crystal & system & method & remark & result \\
\hline
one Pd atom on free-standing graphene with a single C vacancy under 4% biaxial tensile strain & at its final position after adsorption & r2SCAN+rVV10 & - & q$_{Bader}$(Pd) 0.43 e; Hirshfeld atomic spin moment, Pd 0.00 μ_B; total spin magnetic moment 0 μ_B; d$_{min}$(Pd–C) 1.93 Å \\
bare Si(001) slab with the (2×1) reconstruction & band of the Si-H stretch of SiH bonded to two Cl and Ge (one mode per cell) at the reacting site after the step SiH2Cl2(g) → SiHCl2* + H* (at the two atoms of one dimer (bare Si and bare Ge)), 2.4 nm² per periodic cell & GGA-PBEsol & not checked against measurements; the product may have lower forms; rough, from few k-points & infrared band strength per cell, summed over the two in-plane axes 150 km/mol \\